Computed values

PET-OMat-S (machine-learned potential) predicts that a neutral Zn vacancy (VZn) in Al4ZnAg3Ba2 in No. 115 (40-atom host supercell, chemical potentials taken from the elemental phases) has a formation energy of 1.0 eV.